First-principles data

1. BaMgY2O5 [Immm], (100) surface, 7.5 Å slab: DFT-PBEsol γ_surf 1.19 J/m2
2. Pt4Pd3Al [Fmmm]: DFT-r2SCAN a 5.506 Å, b lattice parameter 5.531 Å, unit cell dimension c 15.60 Å, volumetric mass density 15.75 g/cm3, mean nearest-neighbour distance 2.722 Å, mean separation ⟨d⟩ between platinum and its 12 closest neighbors 2.759 Å
3. Nb2W2MoC5 [P3m1]: DFT-r2SCAN DOS near E_F (about ±0.4 eV) 0.407 states/eV per atom
4. Mg3Sc2Co2 [P2/m]: N12 calculated band gap E_g 0.00 eV